Crystal, Symmetry, Case, Functional, Remark, Result
Si substituting for Al at the (211) twin boundary in θ-CuAl2, -, "substituting for Al 3.5 Å from the boundary plane, one solute atom per 0.74 nm²", r2SCAN meta-GGA, not checked against measurements, impurity segregation energy with respect to a substitutional lattice site in bulk CuAl2 (negative if bound) 0.03 eV
P21/c HfO2 with 9.38% of the cations replaced by Ti, -, "stress-free, Hf29Ti3O64 SQS supercell, one configuration", r²SCAN+rVV10, -, "mean static k value at fixed strain 19.0; smallest eigenvalue of the static εr tensor at zero strain change 15.1; intermediate principal low-frequency dielectric constant at constant strain, ionic plus electronic 19.9; largest principal static εr at constant strain 22.0"
hydrogen interstitial (H_i) in amorphous In-Zn oxide with In:Zn = 1:3, -, "153-atom model no. 2, EF = E_CBM, chemical potential from ½H2", HISS, "a learned potential made the glass; the activation energy is too high, to judge by measurements", "formation energy of the most stable site plus percolation barrier for migration, charge +1 0.41 eV"
amorphous Al2O3 sandwiched between TiN(001) electrodes, -, model's 14 Al atoms bonded to five O in the amorphous Al2O3 in a stack, PBEsol on r²SCAN geometries, "atoms' shifts narrowly missed their lab check; one small model of the interface; the stack has a lower, rebuilt form; the shift's zero is unsure by a few tenths of an eV; the frozen core made Al's shifts 12% off in test molecules", "mean Al 2p binding energy shift in the initial-state approximation, relative to the average binding energy in amorphous Al2O3 at 3–5.5 Å from the metal 0.44 eV; minimum Al 2p initial-state CLS with respect to the average line position 3–5.5 Å from the metal in a-Al2O3 -0.12 eV; maximum initial-state ΔEB(Al 2p) relative to the mean EB at 3–5.5 Å from the metal in amorphous Al2O3 1.09 eV"
surface step RhCl2* + H* → RhCl* + HCl* on the Al/Rh-terminated (110) face of RhAl, -, -, harmonic transition-state theory on RPBE//rev-vdW-DF2, "only an estimate, as no saddle converged", "log10 of the forward rate constant in site⁻¹ s⁻¹ at 200 °C and unit coverages -1.3; log10 of the forward rate constant in site⁻¹ s⁻¹ at 300 °C and unit coverages 1.5; log10 of the forward rate constant in site⁻¹ s⁻¹ at 400 °C and unit coverages 3.4; log₁₀(k_−1/s⁻¹), reverse step, per site with θ = 1 for each reacting adsorbate, T = 300 °C 11.5"
"tetragonal (P42/nmc) HfO2:Ta,N with Ta at a cation-site fraction of 12.5% and N at an anion-site fraction of 6.25%", -, "stress-free, Hf28Ta4O60N4 SQS supercell, one configuration", r2SCAN meta-GGA, "not checked against measurements; the tetragonal cell is distorted, and is tetragonal only on average", shortest lattice parameter of the pseudocubic cell 5.069 Å; intermediate axis length of the pseudocubic unit cell 5.071 Å; longest cell edge in the pseudocubic setting 5.230 Å
aqueous half-reaction [Ru(OH)(H2O)5]²⁺ + e⁻ ⇌ [Ru(OH)(H2O)5]⁺, -, -, ωB97M-V/SMD//B3LYP-D4 with 12 explicit outer waters, the method's mean absolute error on like measurements is 0.19 V, standard half-cell reduction potential versus SHE -0.21 V
oxidation of the Si–Ge bond in the SiGe cluster model Si(GeH3)2(OH)-GeH3 by HO2⁻ in water, -, multistep oxidation in 1 M etchant with 3 extra explicit solvent waters, ωB97M-V/SMD//B3LYP-D4, this method missed its lab check; ωB97M-V's barriers for Ge and SiGe are far above those from measured etch rates, "ΔG‡(25 °C, largest rise from reactants or any earlier minimum) 36.9 kJ/mol; log10 of the Eyring rate constant per bond (s⁻¹) at 25 °C and 1 M etchant 6.3; per-bond log_10(k_TST/L mol⁻¹ s⁻¹) at 25 °C in the dilute limit 9.0"
gas-phase negative ion formation via e⁻ + La(SiH3)Cl2 → La(SiH3)Cl + Cl⁻, -, -, CCSD(T)//ωB97X-D3(BJ), not checked against measurements, reaction threshold energy from thermochemistry at 0 K 1.76 eV
freestanding (110)-oriented monoclinic HfO2 (P21/c) thin film with a thickness of 8 cation layers, -, "biaxial strain ε = -1.5%, bare surfaces", r²SCAN+rVV10, not checked against measurements, "σxx of the identically strained bulk (x ∥ 5.17 Å in-plane lattice vector, tensile > 0) -4.04 GPa; in-plane σ_bulk perpendicular to the 5.17 Å cell edge at the same strain (σ > 0 in tension) -7.30 GPa; unsigned in-plane shear stress of the strain-matched bulk in the direction of the 5.17 Å cell edge 0.27 GPa; tensile (+) or compressive (−) surface stress along the cell's 5.17 Å axis -3.25 N/m; surface stress σs perpendicular to the 5.17 Å cell vector (negative if compressive) 1.37 N/m; absolute in-plane shear surface stress parallel to the 5.17 Å cell edge 0.42 N/m"
Mo(211) (bcc) + 8.2 at./nm² N (random deposition + anneal), -, "averaged over 2 independent structures, in-plane cell area 146 Å²", r2SCAN meta-GGA, not checked against measurements, k∥-conserving fraction of electron reflection 0.30; fraction of electrons reflected into a different band 0.45
alpha-TiAu, -, -, PBEsol + Boltzmann transport with electron-phonon scattering, the same calculation in r2SCAN missed its lab check, "ρph along the a axis at 295 K 12.3 micro-ohm cm; phonon-limited electrical resistivity along c at 295 K 29.2 micro-ohm cm; phonon-limited resistivity 3/Tr(σ) at 295 K 15.2 micro-ohm cm; electron mean free path λ at 295 K, from the ρλ product and the phonon-limited resistivity 9.05 nm"
bare Cu(111), -, "tricarbonyl(2,3-dimethylbutadiene)ruthenium adsorbed on a full inhibitor layer of butanethiol (bound by BuSH → C4H9S* + ½ H2; 6.1 per nm²), 1.48 nm² cell", transition-state theory on optB88-vdW//r²SCAN+rVV10, not checked against measurements; with estimated vibrations, log10 k_des (k_des in s⁻¹) for desorption of the intact molecule at 150 °C 12.8
amorphous In-Ga-Zn-O (In:Ga:Zn = 5:1:6), -, "In atom (bonded to 6 O; 2.85 Å from the defect) at interstitial H (charge -1; as a hydroxyl; nearest metals In at 2.6 Å, Zn at 2.6 Å, In at 2.7 Å, Zn at 2.7 Å and In at 2.8 Å)", r2SCAN meta-GGA, "not checked against measurements; a learned potential made the glass; the structure isn't a minimum in HSE06; it may ionize in a larger cell; metals trap two of the electrons, and in HSE06 such forms are almost never as stable as charge +1; without the cell's charged background, about 0.2 eV higher per unit of positive charge; with the core hole its sign may differ", initial-state indium 1s core-electron binding energy minus its mean value in the film without defects 0.14 eV; defect-induced initial-state shift in the In 1s binding energy of the same atom 0.04 eV
bare Pt(111) slab, -, "MoO2Cl2 adsorbed, cell footprint 1.07 nm²", optB88-vdW//r²SCAN+rVV10, not checked against measurements; its electronic state is in doubt; the adsorbed molecule has a nearly broken bond, molecular adsorption energy (negative if bound) -1.20 eV
amorphous form of InGaZnO4, -, "O atom (neighbours Ga at 1.85 Å (which has 4 O), Zn at 2.05 Å (4 O), Zn at 2.13 Å (5 O), In at 2.15 Å (5 O); 3.01 Å from the defect) at an O vacancy (charge 0; the missing O was bonded to 1 In, 1 Ga and 1 Zn; nearest metals Ga at 1.8 Å, In at 2.1 Å, Zn at 2.4 Å, Ga at 2.8 Å and Ga at 3.2 Å), broadened by 1 eV, energy scale aligned to the experimental peak of ZnO", LAK with a full core hole on r²SCAN geometries, such values missed their lab check; a learned potential made the glass; it may ionize in a larger cell, O K-edge onset energy (σ = 0.25 Mb) 532.45 eV; intensity-weighted mean energy of the O K-edge absorption (528–548 eV) 538.59 eV; O K-edge XANES peak energy (peak 1 of 5) 534.0 eV; energy position of oxygen K-edge XANES peak 2 of 5 535.4 eV; O K-edge absorption peak energy (3rd of 5 peaks) 538.1 eV; location of the 4th of 5 maxima in the O K-edge absorption cross-section 541.3 eV
gaseous SH(NMe2), -, name: (dimethylamido)hydridosulfur, binary-encounter-Bethe (BEB) theory on Hartree-Fock orbitals with an ωB97M-V threshold, not checked against measurements, electron-impact TICS at 10 eV 0.185 Å²; electron-impact TICS at 12 eV 0.781 Å²; electron-impact TICS at 15 eV 1.84 Å²; electron-impact TICS at 20 eV 4.27 Å²; electron-impact TICS at 30 eV 7.91 Å²; electron-impact TICS at 50 eV 10.9 Å²
amorphous ZrO2 network, -, "reaction Zr-O + NH3 → Zr-NH2 + H-O of one molecule with one Zr-O bond, one representative bond, d(Zr–O) = 2.02 Å, forming ∠Zr–O–Zr = 107° and 145°, attacked Zr bound to 7 O, leaving O to 3 Zr", PBE0-D3(BJ) on r²SCAN+rVV10 geometries, not checked against measurements; a learned potential made the glass; other bonds change too; the search is unsure in glasses with a metal, pre-reaction complex (PRC) formation energy from the free gas molecule and the empty glass host 1.63 eV
gaseous SCl2⁻, -, "doublet, anion of: sulfur dichloride", ωB97X-D3(BJ), -, zero-point vibrational energy 0.037 eV
amorphous In-Ga-Zn-O (In:Ga:Zn = 5:1:3), -, "O atom (neighbours Zn at 1.84 Å (which has 4 O), In at 2.07 Å (5 O), In at 2.12 Å (5 O); 3.06 Å from the defect) at an O vacancy holding one H (charge +1; as H on metal; the missing O was bonded to 3 In and 1 Zn; nearest metals In at 1.9 Å, In at 2.5 Å, In at 2.5 Å, Zn at 2.6 Å and In at 3.3 Å)", HSE06 ΔSCF on r²SCAN geometries, "not checked against measurements; a learned potential made the glass; includes a lasting rearrangement of the glass; without the cell's charged background, about 0.2 eV higher per unit of positive charge", oxygen 1s core-level binding energy minus its mean value in the film without defects -0.75 eV
reaction between adsorbed cyclo[C(C(C)(CH2))CCC(CH3)(O)CHCH] and adsorbed O that yields adsorbed cyclo[C(C(C)(CH))CCC(CH3)(O)CHCH] and OH on Ru(10-11), -, -, RPBE//rev-vdW-DF2, -, activation barrier with respect to the separately adsorbed reactants 1.89 eV
amorphous SiO2 with 4.1 OH per nm², -, "reaction O-[C6H15Si]* + Hf(NMe2)4 → O-Hf(NMe2)3* + [C6H15Si]NMe2 (Hf(NMe2)4 = tetrakis(dimethylamido)hafnium) at a full inhibitor layer of butyl(dimethylamino)dimethylsilane (bound by SiMe2(nBu)(NMe2) + H* → SiC6H15* + C2H7N; 2.1 per nm²), 1.45 nm² cell", ωB97M-V//r²SCAN+rVV10, not checked against measurements; one patch of a glass that a learned potential made; the slab has a lower form, adsorbed-product state energy with respect to the isolated reactants 0.19 eV
Ge, "Fd-3m, no. 227", "vacant Ge site at the Shockley partial with a 30° angle between line and Burgers vector, Burgers vector 1/6⟨112⟩, line along ⟨110⟩, glide plane (111), core structure: glide set, with its core atoms paired along the line, one defect per 16.1 Å of line", HSE06 on r²SCAN geometries, the same calculation in r2SCAN missed its lab check in Si; an electronic state is unsure, "dislocation binding energy for a Fermi level 0.11 eV above the valence band maximum, positive if attractive 1.46 eV; dislocation binding energy for a Fermi level 0.61 eV above the valence band maximum, positive if attractive 1.17 eV"
RP Ca3Ti2O7, -, "(001) film at 0% biaxial strain, space group Cmc21", GGA-PBEsol, not checked against measurements, total-energy difference (strained minus stress-free cell) 3.7 meV per formula unit; average in-plane stress (tensile positive) 0.0 GPa